DFT results

beta-Si<sub>3</sub>N<sub>4</sub>, substitutional Ir on the Si site, total magnetic moment 0 μB for q = -3 and 1 μB for q = -4 | DD-r2SCAN (remark: a lower electronic state was found; an unsure charge correction; such values missed their lab check) | 0 K emission peak width (FWHM) for capture of a CBM electron by the -3 charge state: 0.48 eV | FWHM at 0 K of the luminescence from hole capture by a centre of charge -4: 0.49 eV
non-crystalline In–Ga–Zn oxide with [In]:[Ga]:[Zn] = 2:1:2, O atom (bonded to 3 In and 1 Zn; 3.06 Å from the defect) at an O vacancy holding one H (charge -1; as H on metal; the missing O was bonded to 3 In; nearest metals In at 2.1 Å, In at 2.1 Å, In at 2.2 Å, Ga at 3.3 Å and In at 3.3 Å) | LAK on r2SCAN geometries (remark: such values missed their lab check; a learned potential made the glass; metals trap two of the electrons, and in HSE06 such forms are almost never as stable as charge +1) | ¹⁷O NMR quadrupolar coupling parameter C_Q: 1.61 MHz
a-InGaZnO<sub>4</sub> (low density, 5.24 g/cc), In atom (with a share of the trapped electrons; neighbours O at 2.10, 2.19, 2.34 and 2.63 Å; nearest metal Zn at 2.86 Å; 2.0 Å from the defect) at an O vacancy holding one H (charge -1; as H on metal; the missing O was bonded to 1 In, 2 Ga and 1 Zn; nearest metals Zn at 1.6 Å, In at 2.0 Å, Ga at 2.3 Å, In at 3.2 Å and Ga at 3.4 Å) | LAK on r2SCAN geometries (remark: such values missed their lab check, which had only other elements; a learned potential made the glass; it may ionize in a larger cell; metals trap two of the electrons, and in HSE06 such forms are almost never as stable as charge +1; the sign means little, as η is near 1) | ¹¹⁵In quadrupolar coupling constant C_Q: -304 MHz | EFG asymmetry parameter η: 0.92
gas-phase abstraction Ru(EtCp)2 + OH → Ru(cyclo[C(CHCH3)CHCHCHCH])(EtCp) + H2O | ωB97M-V//ωB97X-D3(BJ) (remark: this method missed its lab check on transition metals' reaction enthalpies) | Δ<sub>r</sub>H(298 K): -110.8 kJ/mol | free enthalpy of reaction Δ<sub>r</sub>G at 100 °C and 1 bar: -119.6 kJ/mol | free enthalpy of reaction Δ<sub>r</sub>G at 200 °C and 1 bar: -121.9 kJ/mol | free enthalpy of reaction Δ<sub>r</sub>G at 300 °C and 1 bar: -124.3 kJ/mol | free enthalpy of reaction Δ<sub>r</sub>G at 400 °C and 1 bar: -126.7 kJ/mol
Al<sub>0.75</sub>Sc<sub>0.25</sub>N with 2.08% cation-site La doping in the layered-hexagonal (h-BN-type) phase, layers held planar, stress-free, Al<sub>35</sub>Sc<sub>12</sub>LaN<sub>48</sub> SQS supercell, one configuration | r2SCAN meta-GGA (remark: not checked against measurements) | energy relative to the wurtzite phase: 151.3 meV per formula unit
polar Pca2₁ phase of ZrO<sub>2</sub> with 3.12 cat.% C, stress-free, single Zr<sub>31</sub>CO<sub>64</sub> special quasirandom structure, collective polarization reversal through the Pbcm intermediate with oxygen crossing the cation planes | r2SCAN+rVV10 | anion switching displacement relative to the cations (mean): 0.724 Å | effective charge of an anion over its travel: -2.02 e
(101) surface of α-cristobalite SiO<sub>2</sub> with a single-silanol density of 4.9 nm⁻², C atom (in CH3Cl2HfO; bonded to 3 H and O) of the adsorbed product of the step O-HfCl3* + MeOH → O-HfCl2(OMe)* + HCl (earlier: HfCl4 binds at O-H and loses Cl as HCl), at a coverage of 0.61/nm² | r2SCAN on r2SCAN+rVV10 geometries (remark: the product may have lower forms) | net Bader charge of the carbon atom in the ground state: 0.51 e | QTAIM charge of C in the presence of the core hole, including the hole's charge: -0.52 e | Bader electrons gained by the adsorbate upon core-hole creation (overestimates the charge transfer): 0.09
θ-CuGa<sub>2</sub> | r2SCAN + Boltzmann transport (remark: this method missed its lab check) | electrical resistivity due to phonon scattering at 373 K, current along a: 8.20 μΩ·cm | ρ<sub>ph</sub> along the c axis at 373 K: 12.0 μΩ·cm | direction-averaged phonon-limited resistivity at 373 K: 9.16 μΩ·cm